{"formula": "tetragonal Cs2TiClBr5", "sg": "I4mm", "case": "on the lattice of Cs2HfClBr5", "xc": "TPSSh", "calculated smallest valence-to-conduction band gap at the same k-point [eV]": 2.538}
{"formula": "monoclinic barium ruthenium oxide Ba2Ru3O8", "sg": "C2/m", "xc": "r²SCAN", "volume [Å³/atom]": 14.8}
{"formula": "Sc2ZrTaN4", "sg": "P2/m", "case": "+1.5% uniaxial strain along [001]", "xc": "r²SCAN", "distance from nitrogen to the furthest atom in its first coordination sphere [Å]": 2.296, "mean transverse normal strain [%]": -0.351}
{"formula": "AcAuTeO6", "sg": "P312", "case": "on the lattice of AcCuTeO6", "xc": "HSE06", "remark": "doubtful: a missing or small moment may come from starting with too little spin, or none", "calculated Eg [eV]": 0.00}
{"formula": "Si2Ge3", "sg": "R3m", "xc": "r²SCAN", "volume [Å³/atom]": 21.6}
{"formula": "BaCaAu2As2", "sg": "P-3m1", "xc": "PET-OMat-S (machine-learned potential)", "formation energy [eV atom⁻¹]": -0.90}
{"formula": "orthorhombic iridium carbide Ir2C", "sg": "Pnnm", "xc": "PBEsol", "density [g/cm3]": 18.35, "average nearest-neighbour interatomic distance [Å]": 2.041, "unit-cell edge length a [Å]": 4.682, "lattice parameter b [Å]": 4.819, "lattice constant c [Å]": 3.180, "average distance from the Ir site to its 3 nearest neighbors [Å]": 2.086}
{"formula": "monoclinic Tl2TeS4", "sg": "C2/m", "xc": "r²SCAN+D3(BJ)", "formation energy [eV atom⁻¹]": -0.14}
{"formula": "monoclinic intermetallic W2Ru3Ni", "sg": "Cm", "xc": "MACE-MPA-0 (machine-learned potential)", "formation energy [eV atom⁻¹]": 0.12}
{"formula": "rhombohedral magnesium cobalt bismuth oxide MgCo2BiO6", "sg": "R3", "case": "at 16 GPa", "xc": "LDA", "density of electronic states g(E) within roughly 0.2 eV on either side of the Fermi level [states/eV per atom]": 0.373}
{"formula": "Hf2SnS2Se4", "sg": "P3m1", "xc": "OFR2", "calculated Eg [eV]": 0.53}
{"formula": "C6H2Ga2Cl2O4", "sg": "P-1", "xc": "rVV10", "calculated smallest valence-to-conduction band gap at the same k-point [eV]": 1.115}